- reaction MoH2Cp2* + O* → MoH2(Cp)* + cyclo[CH(O)CHCHCHCH]* on Mo(110) precovered with 6.8 O per nm², surface cell area 1.75 nm²: harmonic transition-state theory on r²SCAN+rVV10//rev-vdW-DF2 (remark: the same calculation in rev-vdW-DF2 missed its lab check on clean surfaces' barriers; the saddle has no imaginary mode on a rigid slab; the barrier may be too low, as DFT didn't follow the whole path; DFT didn't follow the whole path; may be too fast, as any rise to the separated fragments isn't counted) log10 of the forward rate constant in s⁻¹ at 200 °C, per site at unit coverages -1.5, log10 of the forward rate constant in s⁻¹ at 300 °C, per site at unit coverages 1.0, log10 of the forward rate constant in s⁻¹ at 400 °C, per site at unit coverages 2.9
- H abstraction from H₂O* forming OH* and H* on Ru(101̄5) functionalized with 1.8 acac per nm², 1.69 nm² cell, acac: acetylacetonate: harmonic transition-state theory on optB88-vdW//rev-vdW-DF2 (remark: the same calculation in rev-vdW-DF2 missed its lab check on clean surfaces' barriers; the barrier may be far too high, as the path may not begin at the reactant's lowest pose) log10 of the forward rate coefficient in s⁻¹ at 200 °C 3.7, log10 of the forward rate coefficient in s⁻¹ at 300 °C 5.4, log10 of the forward rate coefficient in s⁻¹ at 400 °C 6.7, common logarithm of the rate constant of the back reaction in s⁻¹ per site, at 300 °C and unit coverages 0.1